Computed values

The (110) facet of RhTa4 (I4/m, tetragonal) (slab thickness = 5.0 Å) was studied in GGA-PBEsol, where its E_vac − E_F equals 4.16 eV.
The (11-20) facet of VMgN2 (R-3m, rhombohedral) (slab thickness = 8.7 Å) was studied in GGA-PBEsol, where its E_vac − E_F equals 3.52 eV.
Within GGA-PBEsol, the (110) facet of Ni5Fe (P4/mmm, tetragonal) (slab thickness = 5.2 Å) is found to have an E_vac − E_F of 4.97 eV.
Within HSE06+D3(BJ), a two-dimensional structure of VZr3Te8 (R-3m, rhombohedral) (2L) (remark: doubtful) is found to have an E_vac − E_F of 5.49 eV.
A (0001) film of V (about 11 Å thick, with Nb for the outermost V) was studied in r²SCAN, where its E_vac − E_F equals 3.31 eV.
Within HSE, the (100) facet of Pd2SrSb2 (P4/nmm, tetragonal) (slab thickness = 11.6 Å) is found to have an E_vac − E_F of 4.07 eV.
Within GGA-PBEsol, the (10-10) facet of AgPt2 (P-3m1, trigonal) (slab thickness = 11.9 Å) is found to have an E_vac − E_F of 5.27 eV.
Within HSE, the (110) facet of RuMoV (P4/nmm, tetragonal) (slab thickness = 8.5 Å) is found to have an E_vac − E_F of 4.62 eV.
The (100) surface of CuZn3Ga (Cmcm) (4.3 Å film) was studied in MS1, where its E_vac − E_F equals 4.49 eV.
The (001) surface of Nb8Fe (Fmmm) (6.8 Å film) was studied in GGA-PBEsol, where its E_vac − E_F equals 4.72 eV.
The (110) facet of RuMoWV (F-43m, cubic) (slab thickness = 6.5 Å) was studied in r2SCAN+SOC, where its E_vac − E_F equals 4.76 eV.
Within HSE, the (010) facet of BaSi (Pnma, orthorhombic) (slab thickness = 6.1 Å) is found to have an E_vac − E_F of 2.58 eV.